[DD-PBE0 on HSE06 geometries] monoclinic HfO2, substitutional N impurity at the O site neighboring a substitutional Mg impurity at the Hf site, charge +2, spin 1/2, on the O site with 3 Hf at a mean 2.08 Å, about C1 symmetry, nucleus: Mg with 4 O at 1.93 to 2.02 Å and 1 N at 2.03 Å, part of the defect, 2.03 Å from the atom with the most spin: CQ(²⁵Mg) = 13.6 MHz, N↑ − N↓ in the atom's Voronoi cell = 0.024 electrons
[DD-PBE0 on HSE06 geometries] wurtzite GaN [P63mc, No. 186], vacancy on the Ga sublattice neighboring a substitutional Mg impurity at the Ga site, charge -1, spin 3/2, about C1 symmetry, nucleus: Mg with 4 N at 2.01 to 2.06 Å, part of the defect, 2.01 Å from the atom with the most spin: CQ(²⁵Mg) = 4.63 MHz, N↑ − N↓ in the atom's Voronoi cell = 0.003 electrons